Simulation summary

KNaLuF5 in C2221, gap: HSE06, wavelength: 589, thickness: 500 by r2SCAN+rVV10 with independent particles and HSE06's gap, at 589 nm -> refractive index at 589 nm (for photon energies below the direct gap) 1.44, birefringence at 589 nm (if below the direct band gap) 0.009
rocksalt CsF in Fm-3m, gap: HSE06, wavelength: 589, thickness: 500 by r2SCAN with independent particles and HSE06's gap, at 589 nm -> refractive index at 589 nm (for photon energies below the direct gap) 1.53, birefringence at 589 nm (if below the direct band gap) 0.000
NaBe2(BO3)F2 in Cc, gap: HSE06, wavelength: 589, thickness: 500 by r2SCAN+rVV10 with independent particles and HSE06's gap, at 589 nm -> refractive index at 589 nm (for photon energies below the direct gap) 1.38, birefringence at 589 nm (if below the direct band gap) 0.040
PbTiO3 in R3m, gap: HSE06, wavelength: 589, thickness: 500 by r2SCAN+rVV10 with independent particles and HSE06's gap, at 589 nm -> refractive index at 589 nm (for photon energies below the direct gap) 2.61, birefringence at 589 nm (if below the direct band gap) 0.121
S3O8 in P1, gap: HSE06, wavelength: 589, thickness: 500 by r2SCAN+rVV10 with independent particles and HSE06's gap, at 589 nm -> refractive index at 589 nm (for photon energies below the direct gap) 1.66, birefringence at 589 nm (if below the direct band gap) 0.138
Sc2(CN2)3 in C2/m, gap: own, wavelength: 589, thickness: 500 by r2SCAN with independent particles and r2SCAN's gap, at 589 nm -> refractive index at 589 nm (for photon energies below the direct gap) 2.30, birefringence at 589 nm (if below the direct band gap) 1.065
KN3 in C2/m, gap: HSE06, wavelength: 589, thickness: 500 by r2SCAN with independent particles and HSE06's gap, at 589 nm -> refractive index at 589 nm (for photon energies below the direct gap) 1.76, birefringence at 589 nm (if below the direct band gap) 0.831
Ba3MoO6 in Fm-3m, gap: HSE06, wavelength: 589, thickness: 500 by r2SCAN with independent particles and HSE06's gap, at 589 nm -> refractive index at 589 nm (for photon energies below the direct gap) 2.19, birefringence at 589 nm (if below the direct band gap) 0.000
PbSn(OH)4 in C2, gap: HSE06, wavelength: 589, thickness: 500 by r2SCAN+rVV10 with independent particles and HSE06's gap, at 589 nm -> refractive index at 589 nm (for photon energies below the direct gap) 2.02, birefringence at 589 nm (if below the direct band gap) 0.089
antifluorite Li2S in Fm-3m, gap: HSE06, wavelength: 589, thickness: 500 by r2SCAN with independent particles and HSE06's gap, at 589 nm -> refractive index at 589 nm (for photon energies below the direct gap) 1.99, birefringence at 589 nm (if below the direct band gap) 0.000
RbTi2N3 in P-3m1, gap: HSE06, wavelength: 589, thickness: 500 by r2SCAN with independent particles and HSE06's gap, at 589 nm -> refractive index at 589 nm (for photon energies below the direct gap) 3.40, birefringence at 589 nm (if below the direct band gap) 0.862
CsScO2 in Pna21, gap: HSE06, wavelength: 589, thickness: 500 by r2SCAN+rVV10 with independent particles and HSE06's gap, at 589 nm -> refractive index at 589 nm (for photon energies below the direct gap) 1.83, birefringence at 589 nm (if below the direct band gap) 0.004
Na3Hg6Sn4F23 in P1, gap: G0W0, wavelength: 589, thickness: 500 by r2SCAN with independent particles and G0W0's gap, at 589 nm -> refractive index at 589 nm (for photon energies below the direct gap) 1.74, birefringence at 589 nm (if below the direct band gap) 0.409
LiVO3 in R3c, gap: own, wavelength: 589, thickness: 500 by r2SCAN+rVV10 with independent particles and r2SCAN+rVV10's gap, at 589 nm -> refractive index at 589 nm (for photon energies below the direct gap) 2.85, birefringence at 589 nm (if below the direct band gap) 0.492
CsNbO2F2 in P4/mmm, gap: HSE06, wavelength: 589, thickness: 500 by r2SCAN+rVV10 with independent particles and HSE06's gap, at 589 nm -> refractive index at 589 nm (for photon energies below the direct gap) 1.97, birefringence at 589 nm (if below the direct band gap) 0.382
PbHg2Br3Cl3 in R3, gap: HSE06, wavelength: 589, thickness: 500 by r2SCAN+rVV10 with independent particles and HSE06's gap, at 589 nm -> refractive index at 589 nm (for photon energies below the direct gap) 2.38, birefringence at 589 nm (if below the direct band gap) 0.055
TiP2Se2S4 in Fdd2, gap: HSE06, wavelength: 589, thickness: 500 by r2SCAN+rVV10 with independent particles and HSE06's gap, at 589 nm -> refractive index at 589 nm (for photon energies below the direct gap) 3.23, birefringence at 589 nm (if below the direct band gap) 0.766
T2-MgAl2C2, gap: HSE06, wavelength: 589, thickness: 500 by r2SCAN with independent particles and HSE06's gap, at 589 nm -> refractive index at 589 nm (for photon energies below the direct gap) 2.76, birefringence at 589 nm (if below the direct band gap) 0.251